DFT results

When the recoil ejection of N from the surface of clean TiN(100) after replacing N with 3 Cl at 2.8 nm⁻² (single trajectory, N bonded to 4 Ti atoms of the slab and 2.65 Å lower than the highest atom, given 11.79 eV of kinetic energy along the outward normal, 0.71 nm² supercell, T = 0 K) is calculated with r²SCAN molecular dynamics, the upward displacement of the N atom at 66.49 fs is 3.51 angstrom, the upward displacement of the N atom at 122 fs is 4.00 angstrom, the upward displacement of the N atom at 144.46 fs is 4.52 angstrom, the upward displacement of the N atom at 160.36 fs is 5.05 angstrom and the upward displacement of the N atom at 174.63 fs is 5.57 angstrom.